Crystal & System & Functional & Remark & Result \\
\hline
InGaZnO$_{4}$ quenched into the amorphous state at 3 K ps⁻¹ & In atom (with a share of the trapped electrons; neighbours O at 2.10, 2.25, 2.42 and 2.45 Å; nearest metal Ga at 2.66 Å; 3.48 Å from the defect) at interstitial H (charge -1; as a hydroxyl; nearest metals Ga at 2.4 Å, Zn at 2.5 Å, Zn at 2.9 Å, Zn at 2.9 Å and Ga at 3.1 Å) & r2SCAN & not checked against measurements; a learned potential made the glass; metals trap two of the electrons, and in HSE06 such forms are almost never as stable as charge +1; without the cell's charged background, about 0.2 eV higher per unit of positive charge; with the core hole its sign may differ & initial-state In 1s binding-energy shift (relative to its element's mean in the defect-free film) 0.15 eV; initial-state In 1s binding-energy shift (relative to the same atom without the defect) 0.00 eV \\
otherwise H-saturated Si(110) surface & band of the bend of SiH bonded to Ge (mixed with the bend of SiH bonded to three Si; one mode per cell) at the reacting site after the step SiH3* → SiH* + H2(g) (at two bonded surface atoms (Ge-SiH3 and Ge-H)), 1.3 nm² per periodic cell & rev-vdW-DF2 & not checked against measurements; the product may have lower forms & infrared intensity (per cell, field normal to the surface) 2.8 km/mol \\